First-principles data

Compound  Case  Method  Remark  Result
α-cristobalite SiO2(101) surface with a single-silanol density of 4.9 nm⁻²  reaction O-WCl4* + SiH4 → O-WHCl3* + SiH3Cl (ligand swap with a co-reactant; following O-H* + WCl5 → O-WCl4* + HCl; the grafted W is bonded to one O and one OH of the surface), 1.63 nm² slab cell  transition-state theory on rev-vdW-DF2//r²SCAN+rVV10  not checked against measurements  log10[k(300 °C)/s⁻¹], starting from the adsorbed state 4.8; log10[k(400 °C)/s⁻¹], starting from the adsorbed state 5.9
hydroxyl-covered monoclinic HfO2(-111) with OH densities of 2.3 nm⁻² (terminal) and 2.3 nm⁻² (bridging)  surface Hf atom (bonded to 6 O, and to 2 O of the adsorbate; 1.6 Å below the adsorbate-free surface's top heavy atom) beside the adsorbed product of the step O-Hf(NEtMe)3* + O3 → O-Hf(NEtMe)2(NMeCHMe-OOOH)* (earlier: Hf(NEtMe)4 binds at O-H and loses NEtMe as HNEtMe), at a coverage of 0.76/nm²  r²SCAN+rVV10  the product may have lower forms  distance from Hf to its nearest bonded O neighbour 2.05 angstrom; Hf-O bond length (max) 2.19 angstrom; min. Hf-O bond length (O in adsorbate) 2.40 angstrom; maximum Hf–O bond distance to the adsorbate 2.55 angstrom
SiClBrI + F⁻ channel of DEA to gaseous SiFClBrI  -  B2GP-PLYP-D3(BJ)//ωB97X-D3(BJ)  not checked against measurements  0 K thermochemical limit for the reaction 2.94 eV
cyclic C(C(C)(CH))CCC(CH3)(O)CHCH adsorbed on Ru(10-11)  -  rev-vdW-DF2  -  net charge of the adsorbed species by Bader analysis -2.02 e; ΔWF on adsorption, 1.59 nm² per adsorbate -0.50 eV; highest adsorbate normal-mode frequency (harmonic approximation) 3067 cm^-1
solid Ga(C2H7N)H3 (SMILES of C2H7N: CNC)  molecular solid, space group: C2/c, formula units per primitive cell: 4  r²SCAN+rVV10//rev-vdW-DF2  the same calculation in rev-vdW-DF2 missed its lab check on differences between like compounds; melting and decomposition are ignored  log₁₀(P_sat/Pa) at -25 °C -0.9; log₁₀(P_sat/Pa) at 25 °C 1.7; log₁₀(P_sat/Pa) at 75 °C 3.5; temperature for a sublimation pressure of 1 Torr 309 K
the reaction Ir(acac)3(g) + Al(CH3)3(g) → IrAl(s) + 6 C2H4(g) + 6 CO(g) + 3 H2(g)  acac: acetylacetonate  rev-vdW-DF2  this method missed its lab check, putting depositions too far uphill  ΔE_elec of reaction 9.49 eV; reaction free energy at 200 °C with each gas at 1 bar -1.03 eV; reaction free energy at 300 °C with each gas at 1 bar -2.93 eV; reaction free energy at 400 °C with each gas at 1 bar -4.83 eV
the reaction H2* → 2 H* on Si-terminated C49-TiSi2(021) (axes a < c < b)  -  r²SCAN+rVV10//rev-vdW-DF2  the same calculation in rev-vdW-DF2 missed its lab check; DFT didn't follow the whole path  transition-state energy relative to the adsorbed reactant 0.16 eV; ETS relative to the gas-phase reactant 0.12 eV
a-SiCN:H (39 at.% H, Si36N22C28H54)  one NO molecule, site of lowest insertion energy in one supercell, nearest atom of the unperturbed glass 2.24 Å from its center, tightest contact N–H 2.24 Å, thermal motion neglected  r²SCAN+rVV10  the glass is a bond-switching model; the search can miss sites where the gas takes an electron or reacts  guest harm. vib. freq. (highest, glass fixed) 1910 cm^-1; 2nd highest harmonic frequency of the guest (host atoms fixed) 200 cm^-1; 3rd largest harmonic wavenumber of the guest species with the host immobilized 120 cm^-1; 4th highest harmonic normal-mode frequency of the gas species with the glass network fixed 100 cm^-1; 5th highest harmonic normal-mode frequency of the gas species with the glass network fixed 70 cm^-1; 6th highest harmonic normal-mode frequency of the gas species with the glass network fixed 60 cm^-1